- HgB2GeO6 (R-3), -0.75% biaxial strain in the (11-20) plane: PET-OMAD-S (machine-learned potential) E_strain 0.836 meV per atom, average in-plane normal stress (+ tensile, − compressive) -1.819 GPa
- hexagonal BiFeSbSc₃Ti₃ (P6̄, #174): r2SCAN mean density of states in a window of roughly ±0.4 eV centred on EF 0.702 states/eV per atom, spin polarisation in the vicinity of the Fermi level 25.49 %, largest local magnetic moment (spin contribution) 2.243 μ_B
- rhombohedral Ge₃Sc₂Se₃Te₃ (R3m, #160): LDA theoretical E_gap 0.00 eV
- monoclinic C₃H₆N₆O₅ (P2₁/c, #14), under 6 GPa pressure: DD-r2SCANH theoretical E_gap 4.16 eV
- Sc2CuGa2 (Amm2): r2SCAN formation energy per atom -0.56 eV/atom
- orthorhombic CoFe₃Ni₇Pt (Pmm2, #25): PBEsol+DMFT largest long-lived d-shell local moment in the paramagnetic state 2.598 μ_B, largest unscreened (instantaneous) d-shell local moment 2.799 μ_B
- orthorhombic P₃SSc₄ (Cmmm, #65), (100) in-plane biaxial strain of +1.6%, no out-of-plane cell relaxation: PBEsol mean density of states in a window of roughly ±0.2 eV centred on EF 0.222 states/eV per atom, E_strain 6.789 meV per atom, average in-plane normal stress (+ tensile, − compressive) 3.800 GPa
- ZnLuAlSeTe3 (P1): PBEsol conduction-band effective mass 0.37 m₀
- Li2NbF6 (P-31m): HSE06 mean density of states in a window of roughly ±0.2 eV centred on EF 1.075 states/eV per atom
- orthorhombic PtRu₃ (Imm2, #44), [100]–[010] shear strain: +1.5%: r2SCAN+SOC mean density of states in a window of roughly ±0.2 eV centred on EF 1.041 states/eV per atom, mean magnitude of the group velocity on the Fermi surface 3.861 10⁵ m/s
- orthorhombic CrMoN₃Zr (Imm2, #44): AM05 theoretical E_gap 0.00 eV
- Hf2NbSe2Te4 (P3m1): MN12-SX theoretical E_gap 0.00 eV
- cubic CdMg₂Ni (Fm3̄m, #225): HSE12s mean density of states in a window of roughly ±0.2 eV centred on EF 0.302 states/eV per atom, mean magnitude of the group velocity on the Fermi surface 11.41 10⁵ m/s, G_VRH 24.53 GPa, polycrystalline Young's modulus (Hill) 65.60 GPa, second-order elastic constant C11 78.52 GPa, second-order elastic constant C12 61.36 GPa
- C15 Cr₂Nb, +1% strain applied along the [110] axis: PBEsol+DMFT theoretical E_gap 0.00 eV
- Sn2PtS3Se3 (P3m1): HSE06+D3 theoretical E_gap 1.00 eV
- orthorhombic CV₂ (Pnma, #62): SevenNet-l3i5 (machine-learned potential) G_VRH 78.25 GPa, polycrystalline Young's modulus (Hill) 211.4 GPa, Poisson's ratio (Voigt–Reuss–Hill average) 0.351, longitudinal sound velocity vl (polycrystalline) 7.725 km/s, isotropic aggregate VS 3.700 km/s, Debye temperature from elastic constants 556.5 K; vs expt.: VC0.5 (alloy, orthorhombic, Pbcn): Debye temperature = 490 K (calorimetric)
- rhombohedral Ag₂MnO₆Se (R3, #146): r2SCAN (remark: doubtful: two programs disagree under PBEsol) theoretical E_gap 0.80 eV
- rhombohedral COS (R3m, #160), under 1.5 GPa pressure: r2SCAN-L conduction-band effective mass 1.67 m₀
- RbHgNO3Cl2 (P63/mmc): HSE06 theoretical E_gap 5.02 eV
- CuAgAl2Te4 (P1): HSE06 (remark: doubtful: it includes the strain energy of another functional's geometry) ΔE relative to the I4̄ configuration 55.62 meV per atom
- trigonal Pt₅SSe₈Te (P3m1, #156): LDA (remark: doubtful: it includes the strain energy of another functional's geometry) formation energy per atom -0.40 eV/atom
- tetragonal AlNaSe₄Zn₂ (I4̄2m, #121): PET-OMat-S (machine-learned potential) (remark: without LO-TO splitting) maximum zone-center phonon frequency (no LO-TO splitting) 345 1/cm
- cubic AuCr₂Se₄ (Fd3̄m, #227): PBEsol V/N 20.5 Å^3/atom
- rhombohedral NNa₃O₃Se (R3c, #161): vdW-DF-cx conduction-band effective mass 0.45 m₀
- rhombohedral CsSbTe₂ (R3m, #160): vdW-DF2 conduction-band effective mass 0.14 m₀
- orthorhombic AuCs₄H₃ (Fmmm, #69): MS0 (remark: doubtful: it includes the strain energy of another functional's geometry) formation energy per atom -0.24 eV/atom
- BaSrZnP2 (Cmc21): LDA conduction-band effective mass 0.30 m₀
- monoclinic Ni₅Sn (C2/m, #12), spin-restricted: BEEF-vdW (remark: doubtful: it includes the strain energy of another functional's geometry) E − E(FM start) 3.46 meV per Ni atom
- rhombohedral Al₁₃C₂ (R3̄m, #166): PET-MAD-S 1.6 (machine-learned potential) bulk modulus B0 69 GPa
- rhombohedral C₅Nb₂Ta₂V (R3m, #160), (0001) biaxial strain, ε = -0.75%: LAK mean density of states in a window of roughly ±0.2 eV centred on EF 0.368 states/eV per atom
- Ta (Pm-3n): PBEsol bulk modulus B0 206 GPa; vs expt.: Ta (phase not stated): bulk modulus = 200 GPa (measurement temperature between 1 and 300 K)
- monoclinic AsP₂S₆Tl (P2₁, #4): PET-MAD-S 1.6 (machine-learned potential) bulk modulus B0 13 GPa